According to HSE06@PBE, Cd3Zn2S3Se2 (space group Cm, monoclinic) has a theoretical bandgap of 1.89 eV.
According to HSE06@PBE, MgCdGa4O8 (space group F-43m) (+2% biaxial strain in the (001) plane) has a theoretical smallest direct gap of 3.449 eV.